Compound, System, Method, r(Y–Cl) of the scissile bond [Å], Mayer bond index of the Y-Cl bond that the reaction cleaves, Y-Si internuclear distance for the bond formed in going from reactants to products [Å], Y-Si Mayer bond order (bond formed by the reaction), Si-Cl internuclear distance for the bond formed in going from reactants to products [Å], Si-Cl Mayer bond order (bond formed by the reaction)
the reactant complex of the gas-phase insertion YCl3 + SiF2 → Y(SiClF2)Cl2, singlet, ωB97X-D3(BJ), 2.57, 0.60, 3.36, 0.06, 2.49, 0.53